{"formula": "Ga2In2AsP2Sb", "sg": "P2", "xc": "r2SCAN", "distance from arsenic to the closest atom in its first coordination shell [angstrom]": 2.501, "d_max from As to its first coordination shell [angstrom]": 2.623}
{"formula": "K2CsAsO4", "sg": "I-42m", "case": "at 2.5 GPa", "xc": "r2SCAN", "remark": "doubtful: two programs disagree under PBEsol", "distance from arsenic to the closest atom in its first coordination shell [angstrom]": 1.696, "d_max from As to its first coordination shell [angstrom]": 1.696}
{"formula": "Bi2Mg4AsPO12", "sg": "Amm2", "case": "at 1.5 GPa", "xc": "r2SCAN", "remark": "doubtful: two programs disagree under PBEsol", "distance from arsenic to the closest atom in its first coordination shell [angstrom]": 1.659}